DFT results

- AlTa2C (P6_3/mmc, No. 194), interstitial titanium diffusion: r²SCAN magnetic moment of Ti at the transition state 0.68 μ_B, relaxation volume at the saddle point 16.6 Å³, nearest titanium-aluminum distance at the transition state 2.50 angstrom, nearest titanium-tantalum distance at the transition state 2.65 angstrom
- Ag (silver) (Fm-3m, No. 225), vacancy-mediated titanium diffusion, Ag-site substitutional–vacancy pair, vacancy also on the Ag site: RPBE on r²SCAN geometries magnetic moment of Ti in the lowest-energy state 1.18 μ_B